Compound	Symmetry	System	Theory	Remark	Result
CuAl2-type Ta2Ni	I4/mcm	Ga substituting for Ni, 1 in 8	DFT (PBEsol)	-	average DOS within approximately ±0.4 eV of the Fermi level 0.892 states/eV per atom
orthorhombic NbTe5	Cmcm, no. 63	Ta(Nb), 1 in every 6 substituted	r²SCAN+rVV10	doubtful: the cells may differ in a second way, such as a distortion that only some of them made, so their differences needn't come from the stated change	average DOS within approximately ±0.4 eV of the Fermi level 0.396 states/eV per atom
CsCuAs	C2/m	neutral Cu-on-As antisite, 36-atom cell	DFT (PBEsol)	-	average DOS within approximately ±0.4 eV of the Fermi level 0.594 states/eV per atom
LaPd2O4	I41/a	-	optB88-vdW	-	average DOS within approximately ±0.4 eV of the Fermi level 0.565 states/eV per atom
hexagonal MgV4AlC2	P-6m2, no. 187	Al(V)^{0} (site 1 of 2), 32-atom supercell	optB88-vdW	-	average DOS within approximately ±0.4 eV of the Fermi level 0.638 states/eV per atom
hexagonal Nb2WMoSe8	P-6m2, no. 187	F(i)^{0}, 36-atom supercell	r²SCAN+D3(BJ)	-	average DOS within approximately ±0.4 eV of the Fermi level 0.243 states/eV per atom
trigonal Hf2TiSe3Te3	P3m1, no. 156	Bi(Te) (site 1 of 3), 1 in every 12 substituted	rVV10	-	average DOS within approximately ±0.4 eV of the Fermi level 0.353 states/eV per atom
tetragonal MgY2	P4/mmm, no. 123	Zr(Y) (13-fold site), 1 in every 16 substituted	optB88-vdW	-	average DOS within approximately ±0.4 eV of the Fermi level 1.294 states/eV per atom
CsCl-type CoGa	-	Ge(Co), 1 in every 16 substituted	DFT (r2SCAN)	-	average DOS within approximately ±0.4 eV of the Fermi level 0.415 states/eV per atom; electron spin polarization in an energy window around EF 5.41 %; cell spin magnetic moment 9.642 Bohr magnetons; largest on-site spin moment 0.915 Bohr magnetons
monoclinic Y5CS5	C2/m, no. 12	-	DFT-LDA	-	average DOS within approximately ±0.4 eV of the Fermi level 0.206 states/eV per atom
hexagonal Mg3Ag3Sn	P63/m, no. 176	-	HISS	-	average DOS within approximately ±0.4 eV of the Fermi level 0.219 states/eV per atom
hexagonal Y5NiPb3	P63/mcm, no. 193	Y(Pb)^{0}, 36-atom supercell	DFT (r2SCAN)	-	average DOS within approximately ±0.4 eV of the Fermi level 0.728 states/eV per atom
triclinic Ca3Pt4Zn7	P-1, no. 2	La(Ca) (18-fold site), 1 in every 6 substituted	DFT (r2SCAN)	-	average DOS within approximately ±0.4 eV of the Fermi level 0.377 states/eV per atom
orthorhombic Ti2TaMoAl8	Pmm2, no. 25	Hg(Al) (site 3 of 8), 1 in every 16 substituted	DFT (PBEsol)	-	average DOS within approximately ±0.4 eV of the Fermi level 0.536 states/eV per atom
tetragonal MgScPd4Ga2	P4/mmm, no. 123	-	r²SCAN+rVV10	-	average DOS within approximately ±0.4 eV of the Fermi level 0.441 states/eV per atom
trigonal Sr3Al2SnO9	P-3m1, no. 164	V(Al)^{0}, 45-atom supercell	HLE17	-	average DOS within approximately ±0.4 eV of the Fermi level 0.714 states/eV per atom